| Formula | Symmetry | Functional | Result |
|---|---|---|---|
| orthorhombic TbPtSi | #62 | r²SCAN | Tb 5d electron count per atom (filled states) 2.2; EF-referenced center of mass of the occupied Tb 5d partial DOS -2.98 eV; Pt 5d electron count per atom (filled states) 8.9; EF-referenced center of mass of the occupied Pt 5d partial DOS -3.96 eV; Si 3p electron count per atom (filled states) 3.0; EF-referenced center of mass of the occupied Si 3p partial DOS -3.31 eV |
| rhombohedral Mg12InGa6 | #148 | r²SCAN | Ga 4p electron count per atom (filled states) 3.0; EF-referenced center of mass of the occupied Ga 4p partial DOS -2.88 eV |
| tetragonal Nb5SnB2 | #140 | r²SCAN | Nb 4d electron count per atom (filled states) 4.2; EF-referenced center of mass of the occupied Nb 4d partial DOS -2.18 eV; Sn 5s electron count per atom (filled states) 1.2; EF-referenced center of mass of the occupied Sn 5s partial DOS -8.39 eV; Sn 5p electron count per atom (filled states) 2.9; EF-referenced center of mass of the occupied Sn 5p partial DOS -3.06 eV |
| tetragonal La2AgAl | #123 | r²SCAN | La 5d electron count per atom (filled states) 2.3; EF-referenced center of mass of the occupied La 5d partial DOS -1.69 eV; La 4f electron count per atom (filled states) 0.1; EF-referenced center of mass of the occupied La 4f partial DOS -1.20 eV; Ag 4d electron count per atom (filled states) 9.7; EF-referenced center of mass of the occupied Ag 4d partial DOS -4.97 eV |
| orthorhombic La4Ni3Cu | #25 | r²SCAN | La 5d electron count per atom (filled states) 2.4; EF-referenced center of mass of the occupied La 5d partial DOS -1.90 eV; La 4f electron count per atom (filled states) 0.2; EF-referenced center of mass of the occupied La 4f partial DOS -1.54 eV; Ni 3d electron count per atom (filled states) 8.9; EF-referenced center of mass of the occupied Ni 3d partial DOS -1.78 eV |
| triclinic Zr6ZnO | #2 | r²SCAN | Zr 4d electron count per atom (filled states) 3.1; EF-referenced center of mass of the occupied Zr 4d partial DOS -1.53 eV; Zn 3d electron count per atom (filled states) 9.9; EF-referenced center of mass of the occupied Zn 3d partial DOS -7.31 eV; O 2p electron count per atom (filled states) 4.8; EF-referenced center of mass of the occupied O 2p partial DOS -6.97 eV |
| Zr6AlSn | P4/mmm | r²SCAN | Zr 4d electron count per atom (filled states) 3.1; EF-referenced center of mass of the occupied Zr 4d partial DOS -1.57 eV; Al 3p electron count per atom (filled states) 2.4; EF-referenced center of mass of the occupied Al 3p partial DOS -2.31 eV; Sn 5s electron count per atom (filled states) 1.3; EF-referenced center of mass of the occupied Sn 5s partial DOS -8.23 eV |
| La2RhPtZn4 | Amm2 | r²SCAN | La 5d electron count per atom (filled states) 2.6; EF-referenced center of mass of the occupied La 5d partial DOS -2.59 eV; La 4f electron count per atom (filled states) 0.2; EF-referenced center of mass of the occupied La 4f partial DOS -1.81 eV; Rh 4d electron count per atom (filled states) 8.6; EF-referenced center of mass of the occupied Rh 4d partial DOS -2.38 eV |